Computed values

When the gas-phase dissociative ionization e⁻ + GeMeI → GeI⁺ + CH3 + 2 e⁻ is calculated with r2SCAN-D4//ωB97X-D3(BJ) (remark: not checked against measurements), the thermochemical threshold E$_{th}$(0 K) is 9.71 eV. When a surface Ru atom (bonded to 9 Ru, and to 2 C of the adsorbate; level with the adsorbate-free surface's top heavy atom; one of 2 alike) beside intact adsorbed Ru(EtCp)2 on adsorbate-free Ru (0001) facet (surface concentration Γ = 0.99 nm⁻²) is calculated with r2SCAN on r2SCAN+rVV10 geometries (remark: at best metastable, as a reacted form is lower), the initial-state Bader charge of Ru (no core hole) is 0.06 e and the atoms-in-molecules (AIM) charge on Ru with the core vacancy present and its charge counted is -0.22 e. When Mg and Zr co-doped wurtzite AlN (16.7% and 16.7% of cation sites, respectively) ((0001) thin film under -2% biaxial strain, one quasirandom Al$_{32}$Mg$_8$Zr$_8$N$_{48}$ supercell) is calculated with LDA (remark: the same calculation in r2SCAN+rVV10 missed its lab check), the high-frequency dielectric constant perpendicular to the c axis is 5.33 and the ion-clamped dielectric constant parallel to c is 5.57. When the reaction MoCl5 → MoCl4* + Cl* at a full inhibitor layer of aniline (bound by aniline + OH* → C6H6N* + H2O; 4.2 per nm²) on non-crystalline HfO$_2$ with 6.7 surface OH groups per square nanometer (1.19 nm² supercell) is calculated with r2SCAN+rVV10 (remark: an unconfirmed saddle; one patch of a glass that a learned potential made), the reacting Mo···O separation at the transition state is 2.80 Å, the reacting Cl···Hf separation at the transition state is 4.32 Å and the reacting Mo···Cl separation at the transition state is 2.50 Å.